Si6C5Ge (Cm), Ga substituting for Si (site 2 of 6), 16.7% Ga by DFT-PBE -> electronic density of states near the Fermi level (within about 0.4 eV) 0.089 states/eV per atom
Br1 P1 Ti1 (Pmmn), Sc_Ti, 1/8 substitution by PBE+D3(BJ) (remark: doubtful: the average over energy may be far from the value at the Fermi level itself, and can even change the other way) -> electronic density of states near the Fermi level (within about 0.4 eV) 0.265 states/eV per atom